r²SCAN predicts that Sr2CuAu6Al (No. 12) has a ΔEf of -0.52 eV per atom. r²SCAN+U predicts that KNiGa2(PO4)3·2H2O (C2/c) has a ΔEf of -2.07 eV per atom. r²SCAN gives Ni12ZnGa3 (No. 123) a ΔEf of -0.23 eV per atom. r²SCAN gives K2SrNb6F18 (No. 148) a ΔEf of -3.15 eV per atom. r²SCAN predicts that Ti10BSb6 (No. 162) has a ΔEf of -0.63 eV per atom. r²SCAN predicts that NbWSi (No. 62) has a ΔEf of -0.44 eV per atom. r²SCAN+U predicts that BiNiNpO6 (No. 163) has a ΔEf of -2.02 eV per atom. r²SCAN predicts that Ti3V3Sn2 (No. 25) has a ΔEf of -0.23 eV per atom. r²SCAN+rVV10 gives Sn2AsSe4 (No. 9) a ΔEf of -0.25 eV per atom. r²SCAN gives La3CoAl3Si2 (No. 189) a ΔEf of -0.58 eV per atom. r²SCAN gives Nb12IrAl3 (No. 47) a ΔEf of -0.31 eV per atom. r²SCAN+rVV10 predicts that Tl5Sn3Cl12 (No. 189) has a ΔEf of -1.17 eV per atom.